Sb substituting for Cu at the Σ9 (221)[1-10] symmetric tilt grain boundary in fcc Cu, one Sb atom per 0.39 nm² of boundary, pulled along its normal at 0 K with the lateral lattice held, 80-site bicrystal 5.1 Å across at its narrowest with boundaries 12 Å apart, strain counted from the clean bicrystal's length / r²SCAN / d_Cu–Cu, most-stretched bond, at σ_max 3.69 Å / R_void,max at the highest stress, to the nearest nuclear center 2.2 Å / maximum transverse slip between neighbouring atoms at the ideal strength point 0.4 Å